{"formula": "non-crystalline In-Ga oxide of metal composition In:Ga = 2:1", "case": "In atom (bonded to 6 O; 2.93 Å from the defect) at interstitial H (charge -1; as H on metal; nearest metals In at 1.7 Å, In at 2.7 Å, In at 2.9 Å, In at 3.3 Å and In at 3.4 Å)", "xc": "r2SCAN", "remark": "such values missed their lab check, which had only other elements; a learned potential made the glass; usually not the lowest form at this charge; includes a lasting rearrangement of the glass", "¹¹⁵In quadrupolar coupling constant C_Q [MHz]": 127, "quadrupolar asymmetry parameter η_Q": 0.51}
{"formula": "amorphous multicomponent oxide with In, Ga and Zn cations in a mole ratio of 10:1:1", "case": "In atom (bonded to 5 O; to 6 O without the defect; 2.23 Å from the defect) at an O vacancy (charge +2; the missing O was bonded to 3 In and 1 Zn; nearest metals In at 2.0 Å, Zn at 2.2 Å, In at 2.2 Å, In at 2.9 Å and Zn at 3.1 Å)", "xc": "r2SCAN", "remark": "such values missed their lab check, which had only other elements; a learned potential made the glass; includes a lasting rearrangement of the glass", "¹¹⁵In quadrupolar coupling constant C_Q [MHz]": 120, "quadrupolar asymmetry parameter η_Q": 0.21}
{"formula": "non-crystalline In-Zn oxide of metal composition In:Zn = 5:1", "case": "In atom (bonded to 5 O at 2.00 to 2.21 Å), pristine, quenched model 6", "xc": "LAK on r2SCAN geometries", "remark": "such values missed their lab check, which had only other elements; a learned potential made the glass", "¹¹⁵In quadrupolar coupling constant C_Q [MHz]": 323}
{"formula": "amorphous multicomponent oxide with In, Ga and Zn cations in a mole ratio of 2:1:3", "case": "In atom (bonded to 5 O; 2.90 Å from the defect) at interstitial H (charge -1; as a hydroxyl; nearest metals Ga at 2.3 Å, In at 2.7 Å, Zn at 2.7 Å, In at 2.9 Å and In at 3.0 Å)", "xc": "HSE06 on r2SCAN geometries", "remark": "such values missed their lab check, which had only other elements; a learned potential made the glass; the structure isn't a minimum in HSE06; it may ionize in a larger cell; metals trap two of the electrons, and in HSE06 such forms are almost never as stable as charge +1", "¹¹⁵In quadrupolar coupling constant C_Q [MHz]": -238}